According to DFT-r2SCAN, Zr4Te3 (space group C2/m) has a net magnetic moment of 0.00 μB/atom.
According to DFT-HSE06, HoScCF2 (space group P3m1) (remark: 4f levels left out) has a computed least direct gap of 2.31 eV.